Relaxed structures from a DFT study of H2 adsorbed on Al/Ni-terminated NiAl(110) precovered with 14.9 H per nm²

They can include metastable forms and reference structures, such as a clean host or a free molecule. Learned potentials proposed many of the starting structures, and made any amorphous part.

A slab (Al32H16Ni32), relaxed in rev-vdW-DF2 with the first 32 atoms held:
80
Lattice="9.9787 0 0 -3.3262 9.408 0 0 0 22.5" pbc="T T F"
Ni 0 0 6
Al 2.495 0 6
Ni 4.989 0 6
Al 7.484 0 6
Al -0.832 2.352 6
Ni 1.663 2.352 6
Al 4.158 2.352 6
Ni 6.652 2.352 6
Ni -1.663 4.704 6
Al 0.832 4.704 6
Ni 3.326 4.704 6
Al 5.821 4.704 6
Al -2.495 7.056 6
Ni 0 7.056 6
Al 2.495 7.056 6
Ni 4.989 7.056 6
Al 0.832 1.176 8.037
Ni 3.326 1.176 8.037
Al 5.821 1.176 8.037
Ni 8.316 1.176 8.037
Ni 0 3.528 8.037
Al 2.495 3.528 8.037
Ni 4.989 3.528 8.037
Al 7.484 3.528 8.037
Al -0.832 5.88 8.037
Ni 1.663 5.88 8.037
Al 4.158 5.88 8.037
Ni 6.653 5.88 8.037
Ni -1.663 8.232 8.037
Al 0.832 8.232 8.037
Ni 3.326 8.232 8.037
Al 5.821 8.232 8.037
Al -0.797 2.361 9.99
Ni -1.651 4.715 10.021
Al 0.841 4.711 9.986
Ni 3.344 4.714 10.047
Ni 1.679 2.327 10.074
Al 4.188 2.344 10.075
Ni 6.677 2.308 10.119
Al 5.838 4.715 10.061
Al 7.434 7.043 10.097
Ni -0.016 7.083 10.073
Al 2.464 7.065 10.063
Ni 4.951 7.078 10.067
Al -0.841 9.405 10.115
Al 4.149 9.4 10.092
Ni 6.649 9.385 10.144
Ni 1.653 9.397 10.158
Ni 0.091 3.55 11.968
Ni 1.569 5.788 12.035
Ni 8.554 1.369 12.052
Al 2.539 3.543 12.083
Al 7.543 3.532 12.07
Ni 5.064 3.558 12.095
Al 4.094 5.848 12.079
Al -0.895 5.864 12.067
Al 1.019 1.135 12.169
Al 6.031 1.102 12.187
Al 0.596 8.305 12.186
Al 5.555 8.331 12.186
Ni 3.574 1.387 12.295
Ni 6.612 5.747 12.281
Ni 3.038 7.987 12.315
Ni -1.961 8.054 12.277
H -0.917 2.653 12.991
H 0.564 4.831 12.991
H 4.806 2.251 13.111
H 5.36 4.919 13.102
H 1.811 7.11 13.069
H 6.743 7.227 13.091
H 7.701 5.06 13.245
H -0.827 7.463 13.23
H 3.753 0.215 13.347
H 8.671 0.348 13.265
H 2.445 1.956 13.255
H 4.178 7.428 13.262
H -2.17 9.228 13.34
H 2.875 9.202 13.349
H 1.022 7.814 15.85
H 0.302 8.026 15.897

A slab (Al32H16Ni32), relaxed in rev-vdW-DF2 with the first 32 atoms held:
80
Lattice="9.9787 0 0 -3.3262 9.408 0 0 0 22.5" pbc="T T F"
Ni 0 0 6
Al 2.495 0 6
Ni 4.989 0 6
Al 7.484 0 6
Al -0.832 2.352 6
Ni 1.663 2.352 6
Al 4.158 2.352 6
Ni 6.652 2.352 6
Ni -1.663 4.704 6
Al 0.832 4.704 6
Ni 3.326 4.704 6
Al 5.821 4.704 6
Al -2.495 7.056 6
Ni 0 7.056 6
Al 2.495 7.056 6
Ni 4.989 7.056 6
Al 0.832 1.176 8.037
Ni 3.326 1.176 8.037
Al 5.821 1.176 8.037
Ni 8.316 1.176 8.037
Ni 0 3.528 8.037
Al 2.495 3.528 8.037
Ni 4.989 3.528 8.037
Al 7.484 3.528 8.037
Al -0.832 5.88 8.037
Ni 1.663 5.88 8.037
Al 4.158 5.88 8.037
Ni 6.653 5.88 8.037
Ni -1.663 8.232 8.037
Al 0.832 8.232 8.037
Ni 3.326 8.232 8.037
Al 5.821 8.232 8.037
Al -0.797 2.361 9.99
Ni -1.651 4.715 10.021
Al 0.841 4.711 9.986
Ni 3.344 4.714 10.048
Ni 1.679 2.328 10.074
Al 4.188 2.343 10.076
Ni 6.677 2.308 10.119
Al 5.838 4.714 10.061
Al 7.434 7.043 10.096
Ni -0.015 7.083 10.073
Al 2.464 7.065 10.062
Ni 4.951 7.078 10.067
Al -0.84 9.405 10.115
Al 4.149 9.4 10.092
Ni 6.65 9.385 10.145
Ni 1.653 9.397 10.159
Ni 0.092 3.551 11.967
Ni 1.57 5.788 12.034
Ni 8.555 1.369 12.052
Al 2.54 3.542 12.083
Al 7.543 3.532 12.07
Ni 5.065 3.558 12.096
Al 4.095 5.848 12.079
Al -0.894 5.864 12.066
Al 1.02 1.135 12.169
Al 6.032 1.101 12.186
Al 0.596 8.306 12.187
Al 5.555 8.331 12.186
Ni 3.576 1.387 12.298
Ni 6.613 5.747 12.281
Ni 3.038 7.986 12.315
Ni -1.96 8.054 12.275
H -0.916 2.653 12.991
H 0.564 4.832 12.99
H 4.808 2.251 13.112
H 5.361 4.919 13.102
H 1.812 7.109 13.067
H 6.744 7.227 13.09
H 7.702 5.061 13.245
H -0.827 7.463 13.227
H 8.672 0.348 13.265
H 2.444 1.957 13.256
H 4.179 7.427 13.261
H -2.169 9.228 13.339
H 2.877 9.202 13.349
H 3.754 0.214 13.351
H 0.831 7.035 15.768
H 0.17 7.349 15.939

A slab (Al32H16Ni32), relaxed in rev-vdW-DF2 with the first 32 atoms held:
80
Lattice="9.9787 0 0 -3.3262 9.408 0 0 0 22.5" pbc="T T F"
Ni 0 0 6
Al 2.495 0 6
Ni 4.989 0 6
Al 7.484 0 6
Al -0.832 2.352 6
Ni 1.663 2.352 6
Al 4.158 2.352 6
Ni 6.652 2.352 6
Ni -1.663 4.704 6
Al 0.832 4.704 6
Ni 3.326 4.704 6
Al 5.821 4.704 6
Al -2.495 7.056 6
Ni 0 7.056 6
Al 2.495 7.056 6
Ni 4.989 7.056 6
Al 0.832 1.176 8.037
Ni 3.326 1.176 8.037
Al 5.821 1.176 8.037
Ni 8.316 1.176 8.037
Ni 0 3.528 8.037
Al 2.495 3.528 8.037
Ni 4.989 3.528 8.037
Al 7.484 3.528 8.037
Al -0.832 5.88 8.037
Ni 1.663 5.88 8.037
Al 4.158 5.88 8.037
Ni 6.653 5.88 8.037
Ni -1.663 8.232 8.037
Al 0.832 8.232 8.037
Ni 3.326 8.232 8.037
Al 5.821 8.232 8.037
Ni 6.651 2.318 10.024
Al 9.155 2.305 10.002
Al 5.811 4.674 10.047
Ni 4.987 7.022 10.023
Al 7.491 7.008 10.001
Al 4.148 9.378 10.046
Al 2.497 0.028 10.099
Ni 4.962 0.029 10.056
Ni 1.691 2.385 10.148
Al 4.153 2.406 10.096
Ni -1.625 4.675 10.117
Al 0.834 4.732 10.099
Ni 3.299 4.733 10.056
Ni 0.027 7.089 10.149
Al 2.49 7.11 10.096
Ni -3.288 9.38 10.116
Ni 8.364 1.103 12.026
Ni 6.702 5.807 12.029
Al 5.8 1.258 12.06
Ni -0.103 3.267 12.053
Al 7.496 3.48 12.082
Al 4.137 5.962 12.06
Ni -1.766 7.971 12.05
Al 5.832 8.184 12.079
Al 0.934 1.039 12.168
Al 2.3 3.772 12.191
Al -0.729 5.742 12.17
Al 0.637 8.476 12.191
Ni 3.39 1.556 12.303
Ni 5.089 3.653 12.285
Ni 1.727 6.261 12.303
Ni 3.426 8.358 12.284
H 8.84 2.378 13.02
H 7.174 7.086 13.018
H 7.14 0.398 13.051
H 3.737 3.034 13.108
H 5.475 5.103 13.051
H 2.074 7.738 13.108
H 4.318 0.68 13.244
H 6.111 2.848 13.236
H 2.655 5.385 13.243
H 4.448 7.552 13.234
H 0.89 3.5 13.27
H -0.776 8.205 13.271
H 2.197 1.317 13.356
H 0.535 6.022 13.357
H 6.802 8.668 15.543
H 6.127 8.87 15.803

A slab (Al32H16Ni32), relaxed in rev-vdW-DF2 with the first 32 atoms held:
80
Lattice="9.9787 0 0 -3.3262 9.408 0 0 0 22.5" pbc="T T F"
Ni 0 0 6
Al 2.495 0 6
Ni 4.989 0 6
Al 7.484 0 6
Al -0.832 2.352 6
Ni 1.663 2.352 6
Al 4.158 2.352 6
Ni 6.652 2.352 6
Ni -1.663 4.704 6
Al 0.832 4.704 6
Ni 3.326 4.704 6
Al 5.821 4.704 6
Al -2.495 7.056 6
Ni 0 7.056 6
Al 2.495 7.056 6
Ni 4.989 7.056 6
Al 0.832 1.176 8.037
Ni 3.326 1.176 8.037
Al 5.821 1.176 8.037
Ni 8.316 1.176 8.037
Ni 0 3.528 8.037
Al 2.495 3.528 8.037
Ni 4.989 3.528 8.037
Al 7.484 3.528 8.037
Al -0.832 5.88 8.037
Ni 1.663 5.88 8.037
Al 4.158 5.88 8.037
Ni 6.653 5.88 8.037
Ni -1.663 8.232 8.037
Al 0.832 8.232 8.037
Ni 3.326 8.232 8.037
Al 5.821 8.232 8.037
Ni 6.652 2.318 10.024
Al 9.155 2.304 10.002
Al 5.811 4.673 10.047
Ni 4.988 7.021 10.023
Al 7.492 7.008 10.001
Al 4.148 9.377 10.046
Al 2.498 0.028 10.099
Ni 4.962 0.029 10.056
Ni 1.691 2.385 10.148
Al 4.154 2.406 10.096
Ni -1.625 4.675 10.117
Al 0.834 4.732 10.099
Ni 3.299 4.733 10.056
Ni 0.027 7.088 10.149
Al 2.49 7.11 10.096
Ni -3.287 9.379 10.116
Ni 8.365 1.102 12.027
Ni 6.702 5.806 12.028
Al 5.801 1.257 12.06
Ni -0.102 3.266 12.053
Al 7.497 3.479 12.082
Al 4.138 5.961 12.06
Ni -1.765 7.971 12.05
Al 5.833 8.183 12.08
Al 0.935 1.038 12.169
Al 2.301 3.771 12.191
Al -0.728 5.741 12.17
Al 0.638 8.475 12.191
Ni 3.392 1.556 12.302
Ni 5.09 3.653 12.285
Ni 1.728 6.261 12.302
Ni 3.427 8.357 12.284
H 8.84 2.378 13.02
H 7.176 7.084 13.017
H 7.141 0.398 13.051
H 3.738 3.033 13.108
H 5.477 5.103 13.051
H 2.075 7.738 13.108
H 4.319 0.679 13.244
H 6.112 2.847 13.236
H 2.656 5.384 13.244
H 4.449 7.551 13.235
H 0.891 3.499 13.27
H -0.775 8.205 13.271
H 2.198 1.316 13.356
H 0.535 6.021 13.357
H 6.77 8.471 15.564
H 6.08 8.618 15.824

A slab (Al32H16Ni32), relaxed in rev-vdW-DF2 with the first 32 atoms held:
80
Lattice="9.9787 0 0 -3.3262 9.408 0 0 0 22.5" pbc="T T F"
Ni 0 0 6
Al 2.495 0 6
Ni 4.989 0 6
Al 7.484 0 6
Al -0.832 2.352 6
Ni 1.663 2.352 6
Al 4.158 2.352 6
Ni 6.652 2.352 6
Ni -1.663 4.704 6
Al 0.832 4.704 6
Ni 3.326 4.704 6
Al 5.821 4.704 6
Al -2.495 7.056 6
Ni 0 7.056 6
Al 2.495 7.056 6
Ni 4.989 7.056 6
Al 0.832 1.176 8.037
Ni 3.326 1.176 8.037
Al 5.821 1.176 8.037
Ni 8.316 1.176 8.037
Ni 0 3.528 8.037
Al 2.495 3.528 8.037
Ni 4.989 3.528 8.037
Al 7.484 3.528 8.037
Al -0.832 5.88 8.037
Ni 1.663 5.88 8.037
Al 4.158 5.88 8.037
Ni 6.653 5.88 8.037
Ni -1.663 8.232 8.037
Al 0.832 8.232 8.037
Ni 3.326 8.232 8.037
Al 5.821 8.232 8.037
Ni 6.651 2.317 10.023
Al 9.155 2.304 10.001
Al 5.811 4.673 10.046
Ni 4.988 7.022 10.024
Al 7.492 7.009 10.002
Al 4.148 9.378 10.047
Al 2.497 0.028 10.099
Ni 4.962 0.029 10.056
Ni 1.69 2.385 10.149
Al 4.153 2.406 10.096
Ni -1.625 4.676 10.116
Al 0.834 4.732 10.098
Ni 3.299 4.733 10.056
Ni 0.028 7.089 10.148
Al 2.491 7.11 10.096
Ni -3.288 9.379 10.117
Ni 8.365 1.103 12.028
Ni -0.102 3.267 12.05
Ni 6.702 5.807 12.026
Al 5.8 1.258 12.06
Al 7.496 3.48 12.079
Al 4.137 5.961 12.06
Ni -1.766 7.971 12.052
Al 5.833 8.184 12.082
Al 0.935 1.038 12.17
Al 2.3 3.772 12.191
Al -0.728 5.742 12.169
Al 0.638 8.476 12.191
Ni 3.39 1.557 12.302
Ni 5.089 3.654 12.284
Ni 1.728 6.26 12.302
Ni 3.426 8.357 12.285
H 8.839 2.381 13.017
H 7.177 7.082 13.02
H 7.139 0.399 13.051
H 3.737 3.034 13.108
H 5.477 5.102 13.051
H 2.074 7.738 13.108
H 4.318 0.68 13.243
H 6.111 2.847 13.234
H 2.655 5.384 13.244
H 4.448 7.552 13.236
H 0.888 3.501 13.27
H -0.772 8.204 13.27
H 2.198 1.318 13.356
H 0.534 6.021 13.356
H 8.364 3.779 15.565
H 7.656 3.95 15.752

A slab (Al32H14Ni32), relaxed in rev-vdW-DF2 with the first 32 atoms held:
78
Lattice="9.9787 0 0 -3.3262 9.408 0 0 0 22.5" pbc="T T F"
Ni 0 0 6
Al 2.495 0 6
Ni 4.989 0 6
Al 7.484 0 6
Al -0.832 2.352 6
Ni 1.663 2.352 6
Al 4.158 2.352 6
Ni 6.652 2.352 6
Ni -1.663 4.704 6
Al 0.832 4.704 6
Ni 3.326 4.704 6
Al 5.821 4.704 6
Al -2.495 7.056 6
Ni 0 7.056 6
Al 2.495 7.056 6
Ni 4.989 7.056 6
Al 0.832 1.176 8.037
Ni 3.326 1.176 8.037
Al 5.821 1.176 8.037
Ni 8.316 1.176 8.037
Ni 0 3.528 8.037
Al 2.495 3.528 8.037
Ni 4.989 3.528 8.037
Al 7.484 3.528 8.037
Al -0.832 5.88 8.037
Ni 1.663 5.88 8.037
Al 4.158 5.88 8.037
Ni 6.653 5.88 8.037
Ni -1.663 8.232 8.037
Al 0.832 8.232 8.037
Ni 3.326 8.232 8.037
Al 5.821 8.232 8.037
Al -0.797 2.361 9.99
Ni -1.651 4.715 10.021
Al 0.841 4.711 9.986
Ni 3.344 4.714 10.047
Ni 1.679 2.327 10.074
Al 4.188 2.344 10.075
Ni 6.677 2.308 10.119
Al 5.838 4.715 10.061
Al 7.434 7.043 10.097
Ni -0.016 7.083 10.073
Al 2.464 7.065 10.063
Ni 4.951 7.078 10.067
Al -0.841 9.405 10.115
Al 4.149 9.4 10.092
Ni 6.649 9.385 10.144
Ni 1.653 9.397 10.158
Ni 0.091 3.55 11.968
Ni 1.569 5.788 12.035
Ni 8.554 1.369 12.052
Al 2.539 3.543 12.083
Al 7.543 3.532 12.07
Ni 5.064 3.558 12.095
Al 4.094 5.848 12.079
Al -0.895 5.864 12.067
Al 1.019 1.135 12.169
Al 6.031 1.102 12.187
Al 0.596 8.305 12.186
Al 5.555 8.331 12.186
Ni 3.574 1.387 12.295
Ni 6.612 5.747 12.281
Ni 3.038 7.987 12.315
Ni -1.961 8.054 12.277
H -0.917 2.653 12.991
H 0.564 4.831 12.991
H 4.806 2.251 13.111
H 5.36 4.919 13.102
H 1.811 7.11 13.069
H 6.743 7.227 13.091
H 7.701 5.06 13.245
H -0.827 7.463 13.23
H 3.753 0.215 13.347
H 8.671 0.348 13.265
H 2.445 1.956 13.255
H 4.178 7.428 13.262
H -2.17 9.228 13.34
H 2.875 9.202 13.349
